Computed values

Calculations on an intermediate of the gas-phase protolysis Ru(CH3)Cp(CO)2 + CH3CH2OH → Ru(CH3CH2O)Cp(CO)2 + CH4 (singlet, in which the incoming O or N is bound to a CO's carbon, off the path) with ωB97X-D3(BJ) yield a Ru–C distance (bond broken in the reaction) of 2.58 Å, a Mayer bond order for the ruthenium–carbon bond that undergoes cleavage in the reaction of 0.25, a H–O distance (bond broken in the reaction) of 2.95 Å, a Mayer bond order for the hydrogen–oxygen bond that undergoes cleavage in the reaction of 0.00, a r_Ru–O (bond formed during the reaction) of 2.88 Å and a Ru-O MBO (bond formed on reaction) of 0.00.